Computed values

crystal & symmetry & case & functional & remark & result \\
\hline
Sr-Rh-Zn compound SrRhZn & P4/nmm, tetragonal & (100) slab, 6.7 Å film & GGA-PBEsol & - & surface formation energy 0.94 J/m2 \\
silver indium telluride & Pna2$_{1}$, orthorhombic & Pb$_{In}$ center, 1 in 8 & r2SCAN+rVV10 & doubtful: it includes the strain energy of another functional's geometry & substitution energy E$_{sub}$ 1.11 eV \\
CrRu2Sn & Fm-3m & - & r²SCAN & not the ground state & mean atomic volume 14.8 Å3/atom \\
GaTi$_{2}$C MAX phase & - & Sn$_{Ga}$ center, 1 in 8 & r²SCAN & - & lattice parameter along the a axis 3.078 Å; c-axis length 13.42 Å; mean distance between the dopant and its 12 nearest neighbours 2.978 Å; atomic volume change ΔΩ/Ω$_{0}$ 1.139 % \\
LaRh2P2 & P3221 & neutral P-on-Rh antisite (site 2 of 2), 30-atom cell & GGA-PBEsol & - & electronic DOS in a window of about ±0.4 eV centered on the Fermi energy 0.528 states/eV per atom \\
Ag3SnSe3 & R-3 & - & HISS & doubtful: the cell's symmetry or starting geometry may have kept it from a lower structure & electronic DOS in a window of about ±0.4 eV centered on the Fermi energy 0.291 states/eV per atom \\
CoAu3Cu2Sn6 & C2/m & (100) surface, 6.5 Å film & r2SCAN+rVV10 & - & surface formation energy 1.11 J/m2 \\
MoTiSiC$_{3}$ & P3m1, trigonal & neutral V$_{Ti}$ center (site 2 of 2), 48-atom cell & r2SCAN+SOC & - & electronic DOS in a window of about ±0.4 eV centered on the Fermi energy 0.227 states/eV per atom \\
sodium silver thallium selenide (NaAg$_{2}$TlSe$_{2}$) & P$\bar{3}$m1, trigonal & - & MS1 & doubtful: it includes the strain energy of another functional's geometry & formation energy per atom -0.41 eV atom⁻¹ \\
MgZn3SSe3 & Cm & (010) surface, 6.0 Å film & r2SCAN+D4 & - & surface formation energy 0.56 J/m2 \\
Cd$_{2}$MgSTe$_{2}$ & P3m1, trigonal & Hg$_{Cd}$ center (next to 3 S and 1 Te), 1 in 8 & vdW-DF3-opt2 & - & computed HOMO-LUMO energy gap ΔE$_{HL}$ 0.141 eV \\
lanthanum gallium telluride (La$_{2}$GaTe) & Cmcm, orthorhombic & (001) slab, 17.4 Å film & r2SCAN+SOC & - & E$_{vac}$ − E$_{F}$ 2.76 eV \\
IrBaSbO$_{6}$ & P312, trigonal & (11$\bar{2}$0) slab, 8.0 Å film & GAM & - & electron affinity 5.32 eV \\
ZnCu$_{2}$CaBa$_{2}$O$_{6}$ & P4/mmm, tetragonal & - & SevenNet-l3i5 (machine-learned potential) & - & single-crystal elastic constant C44 19.01 GPa; VRH Poisson's ratio 0.297; polycrystalline longitudinal sound velocity 4.839 km/s; polycrystalline transverse sound velocity 2.600 km/s; Debye temperature from elastic constants 342.8 K \\
Pr-Au-Al compound PrAuAl & Pnma, orthorhombic & (010) slab, 4.5 Å film & PBEsol+SOC & - & E$_{vac}$ − E$_{F}$ 3.46 eV \\
W$_{2}$SSe$_{2}$Te & P3m1, trigonal & neutral V$_{Se}$ center (site 1 of 2), 24-atom cell & DD-r2SCANH & - & computed largest energy gap near the Fermi level 0.851 eV; computed HOMO-LUMO energy gap ΔE$_{HL}$ 0.851 eV \\